First-principles data

formula  system  functional  remark  mean length of the bonds involved in the stretch [angstrom]
a-SiO₂ surface at a coverage of 4.1 OH/nm²  band of the C-C stretch of CH bonded to two C and Hf (the higher in wavenumber of 2 such; 2 modes per cell) at the reacting site after the step O-H* + O-Hf(C5H5)(NMe2)2* → (O)2Hf(C5H5)(NMe2)* + HNMe2 (earlier: HfCp(NMe2)3 binds at O-H and loses NMe2 as HNMe2), computational cell 1.5 nm² in area  rev-vdW-DF2  one small patch, and a learned potential made the glass; the product may have lower forms  1.422